With r2SCAN+rVV10, we obtain for As₂GaKRb₂ (space group Ibam) an electron mass (along a) of 0.14 m_e, an electron mass (along c) of 0.17 m_e and an electron mass (along b) of 0.18 m_e.
Calculations on V3Ru5 (space group Cmmm) with r2SCAN yield an interband ε2 (0.5 eV) of 77, an interband ε2 (0.75 eV) of 77, an interband ε2 (1 eV) of 57, an interband ε2 (1.25 eV) of 59, an interband ε2 (1.5 eV) of 53 and an interband ε2 (2 eV) of 54.
Calculations on Na₂O₈PdS₂ (space group P1̄) with r2SCAN yield an electron effective mass of 19.00 m_e.
With r2SCAN, we obtain for Ba4CaTi5O15 (space group P4/mmm) a formation energy of -3.4 eV/atom.
With r2SCAN, we obtain for IrMoRh₂ (space group Ama2) a computed band gap of 0.0 eV.
With r2SCAN+U, we obtain for Cs₂F₁₂PuV₃ (space group C2/m) a volume of 17 Å³/atom.
With r2SCAN, we obtain for Co3Pd (space group P63/mmc) an electrons per atom (filled shells, Co 3d) of 7.7, a band centre from the Fermi level (filled shells, Co 3d) of -2.76 eV, an electrons per atom (filled shells, Pd 4d) of 9.3 and a band centre from the Fermi level (filled shells, Pd 4d) of -3.73 eV.
Calculations on BeBi₂Cs₄ (space group R3̄m) with r2SCAN+rVV10 yield a nearest neighbours (Be–Bi) of 2.34 Å, a nearest neighbours (Cs–Be) of 3.83 Å and a nearest neighbours (Cs–Bi) of 3.84 Å.